{"compound": "La5Au2", "space_group": "C2/c", "method": "r2SCAN", "net magnetic moment μ [μ_B/atom]": 0.0}
{"compound": "La2MgSi2", "space_group": "P4/mbm", "system": "temperature: 1200", "method": "PET-MAD", "CTE anisotropy Δα (max − min over a, b and c) between 300 K and 1200 K, from MD using a universal MLIP [ppm/°C]": 12.6}
{"compound": "orthorhombic InMnCuSe3", "space_group": "C222_1", "method": "HSE06", "calculated energy band gap [eV]": 1.5}
{"compound": "hexagonal tungsten tetraboride(10-10)", "space_group": "P6_3/mmc", "method": "r2SCAN", "specific surface energy [J/m2]": 3.0}
{"compound": "monoclinic WZrO5", "space_group": "C2/c", "method": "HSE06", "calculated energy band gap [eV]": 4.1}
{"compound": "tetragonal PdB2O4", "space_group": "I-42d", "method": "r2SCAN", "volumetric mass density [g/cm3]": 4.91, "energy relative to competing phases [meV atom⁻¹]": -10, "cohesive energy Ec [eV/atom]": 5.97, "experiment": "density 4.92 g/cm³ (CuB2O4 type, single crystal, calculated from lattice parameters, X-ray)"}
{"compound": "orthorhombic Sc4O4S3", "space_group": "Amm2", "method": "G0W0 from r2SCAN", "calculated G0W0 band gap [eV]": 2.95}
{"compound": "Zr3TiO8", "space_group": "I-42m", "system": "interstitial Mg", "method": "r2SCAN, against HSE06's band edges", "ionisation energy of the defect's deepest level with respect to the closer band edge [eV]": 1.11}
{"compound": "monoclinic HgAgTlSe3", "space_group": "Cm", "method": "RPBE", "remark": "relaxed again to a volume 8% larger than its try's", "H adsorption energy (RPBE) [eV]": 0.09}
{"compound": "rhombohedral OsSc8Gd7O16", "space_group": "R3m", "method": "HSE06", "calculated energy band gap [eV]": 0.4}
{"compound": "Cu2CdGeTeS3", "space_group": "Cm", "method": "r2SCAN+rVV10", "formation energy per atom [eV/atom]": -0.4}
{"compound": "Ti36In18ON17", "space_group": "P-3m1", "system": "no spin", "method": "r2SCAN", "average volume per atom [Å³/atom]": 14}
{"compound": "orthorhombic Ru3Sr4O10", "space_group": "Cmce", "system": "neutral oxygen-site vacancy, O-rich limit", "method": "r2SCAN", "E_form [eV]": 3.9}
{"compound": "monoclinic MgBi2O4", "space_group": "C2/m", "system": "scandium substitutional on magnesium", "method": "a hydrogen-like model (on r2SCAN's band mass)", "remark": "a hydrogen-like estimate", "HSE06 donor ionization energy [eV]": 0.01, "deepest defect energy level above the VBM or below the CBM, whichever is closer (DFT-HSE06) [eV]": 0.01}
{"compound": "hexagonal ZnNi6Sb", "space_group": "P-6m2", "method": "r2SCAN", "remark": "the magnetic order is undecided", "net magnetic moment μ [μ_B/atom]": 0.0}
{"compound": "orthorhombic Cu2Gd", "space_group": "Imma", "method": "r2SCAN", "shear modulus [GPa]": 21, "Young modulus [GPa]": 58}
{"compound": "monoclinic ZrY5N6", "space_group": "C2/m", "method": "r2SCAN", "E_surf for the lowest-energy termination of the most easily formed face [J/m2]": 1.21, "WF of the most easily formed facet in its most stable termination [eV]": 1.88}
{"compound": "tetragonal ordered ZnTe0.2Se0.8", "space_group": "I-4", "method": "r2SCAN", "bulk elastic modulus [GPa]": 62}
{"compound": "orthorhombic Ta5B6(131)", "space_group": "Cmmm", "method": "r2SCAN", "specific surface energy [J/m2]": 3.0}
{"compound": "tetragonal Pt2FeTa(112)", "space_group": "I4/mmm", "method": "RPBE", "O adsorption energy (RPBE) [eV]": -0.932}
{"compound": "Ag3VO4", "space_group": "I-42m", "method": "r2SCAN+rVV10", "formation energy per atom [eV/atom]": -1.2}
{"compound": "monoclinic Ni3Ca4C5(001)", "space_group": "C2/m", "method": "r2SCAN", "adsorption energy of the undissociated H2 molecule with the r²SCAN meta-GGA [eV]": -0.15}
{"compound": "ZnZr4N3", "space_group": "P63/mmc", "system": "(10-12) surface", "method": "r2SCAN", "workfunction [eV]": 3.0}
{"compound": "triclinic NbSb3O8", "space_group": "P1", "system": "germanium substitutional on antimony", "method": "r2SCAN, against HSE06's band edges", "donor energy level below the bottom of the conduction band [eV]": 1.83, "acceptor energy level EA measured from the top of the valence band [eV]": 1.37, "ionisation energy of the defect's deepest level with respect to the closer band edge [eV]": 1.37}
{"compound": "TiVIr2", "space_group": "Cmcm", "system": "(311) surface", "method": "r2SCAN", "workfunction [eV]": 4.0}
{"compound": "tetragonal Ni5Si2(112)", "space_group": "P4/mmm", "method": "r2SCAN", "adsorption energy of the undissociated H2O molecule with the r²SCAN meta-GGA [eV]": -0.58}
{"compound": "InTe", "space_group": "Fm-3m", "method": "r2SCAN+rVV10", "formation energy per atom [eV/atom]": -0.4, "experiment": "InTe (I4/mcm): formation enthalpy -17.2 kcal/mol (298 K)"}
{"compound": "monoclinic Ca5P8", "space_group": "C2/m", "method": "derived from HSE06, and from the study of doping limits (r2SCAN, against HSE06's band edges)", "energy span from the hole-doping limit to the electron-doping limit [eV]": 2.19}
{"compound": "triclinic Cu8Si3CS12", "space_group": "P1", "method": "B3LYP", "calculated smallest direct band-gap energy Eg,dir [eV]": 1.88, "volumetric mass density [g/cm3]": 3.51, "energy relative to competing phases [meV atom⁻¹]": 67}
{"compound": "tetragonal SnInAgSe4", "space_group": "I-4", "method": "r2SCAN", "ion-clamped dielectric constant (r²SCAN)": 7.58}
{"compound": "tetragonal WZr2Si2", "space_group": "P4/mbm", "method": "r2SCAN", "bulk elastic modulus [GPa]": 181}
{"compound": "tetragonal Cd3AgSc4(103)", "space_group": "P4/mmm", "method": "r2SCAN", "workfunction [eV]": 3.7}